Computed values

formula & system & functional & remark & result \\
\hline
anatase TiO2 with 2 Sc for Ti and 1 W for Ti in 16 formula units & lowest arrangement found, stress-free, space group P-4m2 & DD-PBE0 on r²SCAN+rVV10 geometries & not checked against measurements; functionals give different space groups & computed band-gap energy 3.59 eV \\
layered hexagonal (held flat) Al0.67Sc0.33N with B on 16.7% of the cation sites & clamped to the wurtzite phase's (0001) plane at -2% biaxial strain, one quasi-random Al24Sc16B8N48 cell & HSE06 on r²SCAN+rVV10 geometries & this method missed its lab check & computed band-gap energy (counting any defect levels) 3.05 eV \\
wurtzite-type AlN with La substituting 16.7% of the cations in c-axis-oriented columns & relaxed lattice, Al$_{40}$La$_{8}$N$_{48}$ simulation cell & PBEsol & the same calculation in HSE06 missed its lab check & computed band-gap energy (counting any defect levels) 2.49 eV \\
polar orthorhombic Hf$_{0.5}$Zr$_{0.5}$O$_{2}$ (space group 29) with cation-site Zn at 3.12% and compensating O vacancies on 1.56% of the O sublattice & 0 GPa, one Zr$_{16}$Hf$_{15}$ZnO$_{63}$ quasirandom supercell, spatially uniform +P to −P switching, tetragonal pathway & HSE06 on r²SCAN+rVV10 geometries & - & computed band-gap energy (at the transition state) 5.47 eV \\